First-principles data

## (10-10)-oriented wurtzite cadmium(II) selenide surface, 7.4 Å film
PBEsol results
surface formation energy: 0.3 J/m2

## monoclinic ordered Ge0.5Si0.5O2 (space group C2)
LAK results
remark: doubtful: it includes the strain energy of another functional's geometry
enthalpy of formation: -2.4 eV per atom